C2/m NbSb2(10-1) on P21/c La2SiO5(10-1); r²SCAN+rVV10 with HSE06 band edges (remark: this method failed a lab check: a barrier's change between two metals on one substrate); electron barrier: 3.53 eV; hole barrier: 2.71 eV
P21/m HfTe3(001) on P21/c XeF4(10-2); r²SCAN+rVV10 with HSE06 band edges (remark: this method failed a lab check: a barrier's change between two metals on one substrate); electron barrier: 0.26 eV; hole barrier: 4.39 eV
F-43m CuI(110) on P-4m2 AlInAs2(100) [zincblende (110)], fit 3; r²SCAN+rVV10 (remark: this method missed its lab check); valence offset (film less substrate): 0.89 eV; conduction offset (film less substrate): 1.30 eV
Ag3Sn(100) on a SrZrN2(10-14) substrate; r²SCAN+rVV10; shortest distance across: 2.18 Å; interface dipole: 1.87 eV
polar orthorhombic ZrO2(100)/La2SiO5(100) heterostructure; r²SCAN+rVV10 with HSE06 band edges; valence offset (film less substrate): -0.68 eV; conduction offset (film less substrate): -1.42 eV
YSb(100) on a TmN(100) substrate; r²SCAN+rVV10; shortest distance across: 2.29 Å; interface dipole: 0.79 eV
Zr2Cu on GaAs(110); r²SCAN with HSE06 band edges (remark: this method failed its lab check); electron barrier: 0.44 eV; hole barrier: 0.79 eV
interface of Hg0.3125Mg0.6875S0.5625Te0.4375 with ZnTe (substrate: ZnTe(001)); HSE06+SOC; electron barrier from the first layer into the second: 1.010 eV; hole barrier from the first layer into the second: -0.705 eV; computed first layer's gap: 1.683 eV; computed second layer's gap: 1.989 eV
film of crystalline Nb3HfC4 on a-Al2O3, interfacial oxygen 7 nm⁻²; r²SCAN with HSE06 band edges (remark: a learned potential made the glass; doubtful); hole barrier: 3.735 eV
HfB2(10-11)/t-HfO2(100) stack; r²SCAN+rVV10 with HSE06 band edges (remark: this method failed a lab check: a barrier's change between two metals on one substrate); electron barrier: 1.86 eV; hole barrier: 4.44 eV
crystalline AuCu on amorphous ZrO2; r2SCAN (remark: a learned potential made the glass; this method failed its lab check); effective work function: 4.507 eV
Hf2Ni on Ge(001); r²SCAN with HSE06 band edges (remark: this method failed its lab check); electron barrier: 0.40 eV; hole barrier: 0.25 eV
Hf2Si–Si(100) interface, with segregated Au; r²SCAN with HSE06 band edges (remark: this method failed its lab check); electron barrier: 0.41 eV; hole barrier: 0.71 eV
C2/m Ga4GeO8(20-1) on P-3m1 CaCd2Sb2(0001); r²SCAN+rVV10 with HSE06 band edges; valence offset (film less substrate): -4.53 eV; conduction offset (film less substrate): -0.86 eV
GaAs(110)/InGaP2(100) [zincblende (110)] heterostructure, coincidence cell 3; r²SCAN+rVV10 with HSE06 band edges (remark: this method missed its lab check); valence offset (film less substrate): 0.38 eV; conduction offset (film less substrate): -0.09 eV; vs observed: the interface of Ga0.5In0.5P with GaAs: conduction band offset = 221 meV (Ga0.5In0.5P's edge is the higher, film, lattice-matched, from well depth fitted to low-temperature absorption spectrum, infrared intersubband absorption); the interface of GaAs with In0.5Ga0.5P: valence band offset = 0.29 eV (GaAs's edge is the higher)
ZrPtGe(101) on a TiAl(110) substrate; r²SCAN+rVV10; work of separation: 3.46 J/m²; shortest distance across: 2.46 Å; contact potential: 0.43 eV
TiRe–α-Ga2O3(0001) interface; r2SCAN; interface energy: -0.59 J/m²
Ru2Si–Si(100) interface, with segregated As; r2SCAN; interface energy: -0.10 J/m²
BaNbO3(100)/CdCN2(01-12) stack; r²SCAN+rVV10 with HSE06 band edges (remark: this method failed a lab check: a barrier's change between two metals on one substrate); electron barrier: 0.71 eV; hole barrier: 2.89 eV
interface between Ni(111) and rutile-structured TiO2(100); r²SCAN+rVV10 (remark: this method failed a lab check: a work of adhesion's change between two substrates); work of separation: 1.01 J/m²; work of adhesion (at most twice the metal's surface energy): 1.01 J/m²; contact angle: 126 degrees; vs observed: Ni on TiO2: work of adhesion = 1.76 J/m² (liquid metal, sessile drop)
NiSb(10-10) on an InTe(111) substrate; r²SCAN+rVV10; work of separation: 1.07 J/m²; shortest distance across: 2.60 Å; contact potential: 0.58 eV
Nb5Si3 on Si(111), with segregated Ca; r2SCAN; interface energy: 0.89 J/m²
InAs(110)/InP(110) heterostructure; r²SCAN+rVV10 with HSE06 band edges; valence offset (film less substrate): 0.46 eV; conduction offset (film less substrate): -0.64 eV; vs observed: the interface of InP with InAs: conduction band offset = 0.5 eV (InP's edge is the higher)
Ta2Si–6H-SiC(0001) interface; r²SCAN with HSE06 band edges (remark: this method failed its lab check); electron barrier: 0.68 eV; hole barrier: 2.23 eV
Pm-3m PrMg(110) on Pnma GdGaO3(001); r²SCAN+rVV10; shortest distance across: 2.03 Å; interface dipole: -0.26 eV
InAs0.8125Sb0.1875/AlAs0.0625Sb0.9375 on InAs(001); HSE06+SOC; electron barrier from the first layer into the second: 1.309 eV; hole barrier from the first layer into the second: 0.044 eV; computed first layer's gap: 0.112 eV; computed second layer's gap: 1.465 eV
interface between Pd(111) and Ca-ended CaZrO3(010); r²SCAN+rVV10; spacing: 2.26 Å
Ti5Si3–InP(100) interface; r2SCAN; interface energy: 0.09 J/m²
Ca2In–4H-SiC(000-1) interface; r2SCAN; interface energy: 1.35 J/m²
Sr2NI(10-11)/MgGeP2(110) heterostructure; r²SCAN+rVV10 with HSE06 band edges; valence offset (film less substrate): -0.03 eV; conduction offset (film less substrate): 0.69 eV
CaZnF4(112) on an YF3(101) substrate; r²SCAN+rVV10; work of separation: 1.09 J/m²; shortest distance across: 2.07 Å; interface dipole: 0.30 eV
interface of LaScO3 with LaInO3 (substrate: PbZrO3(001)); a dielectric-dependent hybrid+SOC; hole barrier from the first layer into the second: -0.086 eV; computed first layer's gap: 6.038 eV; computed second layer's gap: 4.772 eV